DFT results

| Compound | Case | Method | Remark | Result |
|---|---|---|---|---|
| InGaZnO4 in the amorphous phase | O atom (bonded to 1 Ga and 3 Zn at 1.89 to 2.00 Å), undefected host, quenched structure no. 6 | HSE06 on r2SCAN geometries | such values missed their lab check; a learned potential made the glass; the sign means little, as η is near 1 | electric quadrupole coupling constant C_Q of the O-17 nucleus 1.97 MHz |
| H/Ge(111) at a coverage of one H on every top-layer Ge atom | etch step (*Ge)3GeF + HCl(g) → (*Ge)2GeClF + *GeH (HCl breaking the Ge-Ge back bond), cell area 1.25 nm² | RPBE//r2SCAN+rVV10 | not checked against measurements | reactant adsorption energy (negative if bound) -0.07 eV; E(product) − E(separated reactants) 0.78 eV |
| initially bare amorphous HfO2, after replacing 5.0 O per nm² by 2 Br each | removal of one surface atom as HfBr4(g), 1.20 nm² cell | RPBE//r2SCAN+rVV10 | not checked against measurements; a rebuilt layer, which a real surface needn't reach; an upper bound; one patch of a glass that a learned potential made | ΔE_removal at the most favorable site found, with any ligands drawn from the surface -0.69 eV |
| the transition state of the gas-phase silylation TaF5 + SiHCl3 → Ta(SiCl3)F4 + HF | singlet path | ωB97X-D3(BJ) | - | breaking Ta–F bond length 2.21 angstrom; breaking-bond Ta-F MBO 0.40; breaking H–Si bond length 1.94 angstrom; breaking-bond H-Si MBO 0.28; Ta-Si distance (forming bond) 2.81 angstrom; Mayer bond order of the forming Ta-Si bond 0.46 |